Calculated properties

formula & space group & functional & remark & result \\
\hline
NiSi (001) on top of CdCl2 (0001) & - & r2SCAN+rVV10 with HSE06 band edges & this method failed a lab check: a barrier's change between two metals on one substrate & electron Schottky barrier 0.602 eV; hole Schottky barrier 4.26 eV \\
Co6GeIn & P4/mmm & r²SCAN & - & density ρ 9.20 g cm⁻³; energy relative to competing phases 115 meV atom⁻¹; cohesive energy per atom 4.22 eV per atom; total DOS at the Fermi energy 0.53 per eV per atom \\
Os (0001) contact to ML ZrSe3 & - & r2SCAN+rVV10 with HSE06 band edges & the sheet didn't stay whole; this method failed a lab check: a barrier's change between two contacts, against spectra & electron Schottky barrier 0.121 eV; hole Schottky barrier 1.10 eV \\
P4/nmm Bi2OS2(001) on Fm-3m CaF2(110), fit 2 & - & r2SCAN+rVV10 with HSE06 band edges & - & valence-band offset (Bi2OS2 minus CaF2) 3.64 eV; conduction-band offset (Bi2OS2 minus CaF2) -4.92 eV \\
MoP (10-10) on top of AlAs (110) & - & r2SCAN+rVV10 with HSE06 band edges & this method failed a lab check: a barrier's change between two metals on one substrate & electron Schottky barrier 0.743 eV; hole Schottky barrier 1.24 eV \\
InGaP2 (100) [zincblende (110)]/CuInS2 (110) & - & r2SCAN+rVV10 with HSE06 band edges & - & valence-band offset (InGaP2 minus CuInS2) 0.174 eV; conduction-band offset (InGaP2 minus CuInS2) 0.766 eV \\
TaNi2 (110)/AlP (110) interface & - & r2SCAN+rVV10 & - & shortest distance across the interface 2.31 Å; potential step due to the interface dipole 0.184 eV \\
Pm-3m ZrIr3(110) on F-43m Li2AgSb(110) & - & r2SCAN+rVV10 & this method failed a lab check: work of separation & ideal work of separation (W_sep) 2.89 J/m2 \\
Pd (111)/Mg3Sb2 (10-11) interface & - & r2SCAN+rVV10 & this method failed a lab check: work of separation & ideal work of separation (W_sep) 2.16 J/m2 \\
wurtzite CSi & - & TASK & - & calculated direct–fundamental bandgap difference (TASK) 2.03 eV \\
Gd2O3 (110)/c-BN (110) & - & r2SCAN+rVV10 with HSE06 band edges & 4f levels left out & valence-band offset (Gd2O3 minus BN) -1.03 eV; conduction-band offset (Gd2O3 minus BN) -1.43 eV \\
Cr (111)/Zn (0001) interface & - & r2SCAN+rVV10 & - & ideal work of separation (W_sep) 3.25 J/m2; shortest distance across the interface 2.49 Å; work function difference (Cr minus Zn) -0.603 eV \\
Ibam SiS2(010) on I4/mmm SrO2(001) & - & r2SCAN+rVV10 with HSE06 band edges & - & valence-band offset (SiS2 minus SrO2) -1.01 eV; conduction-band offset (SiS2 minus SrO2) -1.84 eV \\
Ni3Sn4 (100) on top of Bi2Se3O10 (110) & - & r2SCAN+rVV10 with HSE06 band edges & this method failed a lab check: a barrier's change between two metals on one substrate & electron Schottky barrier 1.29 eV; hole Schottky barrier 3.40 eV \\
Ta2N (10-10)/CaF2 (110) interface & - & r2SCAN+rVV10 & this method failed a lab check: work of separation & ideal work of separation (W_sep) 1.13 J/m2 \\
SSc2Te & R3m & r²SCAN & - & formation energy -1.72 eV per atom \\
Pnma GeSe(001) on Cc Cu2GeSe3(010) & - & r2SCAN+rVV10 with HSE06 band edges & - & valence-band offset (GeSe minus Cu2GeSe3) 0.516 eV; conduction-band offset (GeSe minus Cu2GeSe3) 1.36 eV \\
AlxGa1−xAs (x = 0.8125)/ZnS1−xSex (x = 0.6875) heterostructure on a (110) Ge substrate & - & HSE06 with spin–orbit coupling & this method failed a lab check: barrier for electrons & conduction-band offset (ZnS0.3125Se0.6875 minus Al0.8125Ga0.1875As) -0.309 eV \\
GeSe (100)/MgB4 (100) interface & - & r2SCAN+rVV10 & - & ideal work of separation (W_sep) 0.688 J/m2; shortest distance across the interface 2.35 Å \\
Pb3O4 (110)/hexagonal MoTe2 (0001) interface & - & r2SCAN+rVV10 & - & ideal work of separation (W_sep) 0.320 J/m2; shortest distance across the interface 3.54 Å; potential step due to the interface dipole -0.0696 eV \\
GaSb/In0.6875Al0.1875Ga0.125As0.5Sb0.5 heterostructure on a (001) GaSb substrate & - & HSE06 with spin–orbit coupling & - & conduction-band offset (In0.6875Al0.1875Ga0.125As0.5Sb0.5 minus GaSb) -0.369 eV; valence-band offset (GaSb minus In0.6875Al0.1875Ga0.125As0.5Sb0.5) 0.262 eV; calculated band gap Eg of GaSb 0.589 eV; calculated band gap Eg of In0.6875Al0.1875Ga0.125As0.5Sb0.5 0.482 eV \\
RbN3 (001)/Ge (100) interface & - & r2SCAN+rVV10 & - & ideal work of separation (W_sep) 0.596 J/m2; shortest distance across the interface 2.06 Å; potential step due to the interface dipole -0.770 eV \\
Al4CO4 (010)/cubic CuI (100) interface & - & r2SCAN+rVV10 & - & ideal work of separation (W_sep) 0.488 J/m2; shortest distance across the interface 1.94 Å; potential step due to the interface dipole -1.03 eV \\
Ca4P2O (001)/Rb2CaH4 (001) interface & - & r2SCAN+rVV10 & - & ideal work of separation (W_sep) 0.815 J/m2; shortest distance across the interface 2.43 Å; potential step due to the interface dipole 1.42 eV \\